Calculated properties

Calculations on oxygen-vacancy–hydrogen complex near the interface of an amorphous Al2O3 film on amorphous InGaZnO4 (1.2 Å into the amorphous Al2O3 from interface 1) with TASK (remark: one site in one model; one charge is only metastable; the glass itself may hold the carrier; the passivant doesn't stay bonded at the defect; includes a wider rearrangement of the stack; the same calculation in HSE06 missed its lab check) yield a (+3/+2) charge transition level above the VBM of amorphous InGaZnO4 of 3.13 eV. Calculations on an O vacancy plus 2 H near the a-SiO2/a-InGaZnO4 heterointerface, model 2 (1.2 Å into the amorphous InGaZnO4 from interface 1) with TASK (remark: one site in one model; one charge is only metastable; the passivant doesn't stay bonded at the defect; the defect moves or rebonds away from this site; includes a wider rearrangement of the stack; an unsure charge correction; the same calculation in HSE06 missed its lab check) yield a (+4/+3) charge transition level above the VBM of amorphous InGaZnO4 of 4.63 eV.